First-principles data

We ran DFT (PBEsol) on InFe2Re (Fm-3m) (lattice fixed to that of MnFe2In) and found that its D(E) averaged from about 0.2 eV below to about 0.2 eV above E_F is 1.044 states/eV per atom, its avg. Fermi velocity v_F is 2.082 10⁵ m/s, its spin polarization near E_F is 55.28 % and its largest single-site spin moment (m_max) is 0.950 μ_B. When Mo3Ta2Nb (Cmm2) is calculated with LDA (VWN), the D(E) averaged from about 0.2 eV below to about 0.2 eV above E_F is 0.725 states/eV per atom. We ran r²SCAN+D3(BJ) on GaTe (R-3m) (under uniaxial strain of +0.75% in the [11-20] direction) and found that its c-axis lattice parameter is 25.25 Å, its ρ_calc is 5.360 g/cm^3, its mean distance to the closest neighbouring atom is 2.540 Å, its minimum first-shell distance around Te is 2.665 Å, its maximum first-shell Te–neighbour separation r_max is 2.672 Å and its average strain perpendicular to the loading direction is -0.186 %. In the lab, unstrained GaTe (monoclinic, C2/m) shows a density of 5.44 g/cm³. We ran vdW-DF2 on ZnPb3Se4 (Amm2) and found that its m_e* is 0.27 m_e. When Mg2SrH6 (P4/mmm) (at 12 GPa) is calculated with HSE06 hybrid DFT, the wavenumber of the lowest-lying optical phonon at the Brillouin zone centre (negative if imaginary) is -225.6 cm^-1. When CaF2-type CoSi2 (+3% (110) biaxial strain) is calculated with GFN1-xTB (tight binding), the E(ε) − E(0) is 12.63 meV/atom and the mean in-plane normal stress in the tension-positive convention is 4.529 GPa. We ran rVV10 on V2MgF6 (C2/m) (remark: not the ground state) and found that its polycrystalline shear modulus in the Voigt-Reuss-Hill approximation is 23.42 GPa, its modulus of elasticity (Hill average) is 59.36 GPa, its largest single-site spin moment (m_max) is 2.385 μ_B and its Hill-averaged Poisson ratio is 0.267. When Ag2SrS2 (I4_1/amd) is calculated with PET-OMAD-S (machine-learned potential), the elastic constant C44 is 9.08 GPa, the Hill-averaged Poisson ratio is 0.334, the polycrystalline P-wave velocity is 3.407 km/s, the polycrystalline shear wave velocity is 1.703 km/s and the elastic Debye temperature θ_D is 200.5 K. We ran PET-MAD-S 1.6 (machine-learned potential) on ZnAgCuSiSTe3 (P1) and found that its compression modulus is 56 GPa. When AlWTaTi (P4mm) is calculated with HSE06 hybrid DFT, the average volume per atom is 16.4 Å³ per atom. When ordered Rb0.5K0.5ZnSb (P-3m1) is calculated with revTPSS, the ΔH_f is -0.34 eV/atom. When BiK2IO6 (Fm-3m) is calculated with r2SCAN meta-GGA, the m_e* is 0.30 m_e.